Computed values

* monoclinic HfO2 [P21/c], C on O's site next to W on Hf's site: HSE06 (remark: C_O–W_Hf can rearrange into a lower defect) total magnetic moment in charge state +2 0 μB, total magnetic moment in charge state 0 0 μB, total magnetic moment in charge state -1 1 μB, total magnetic moment in charge state -2 2 μB, total magnetic moment in charge state -3 3 μB
* c-Si, phosphorus–carbon complex (P_{Si}–C_{Si}): HSE06 total magnetic moment in charge state +1 0 μB, total magnetic moment in charge state 0 1 μB, total magnetic moment in charge state -1 0 μB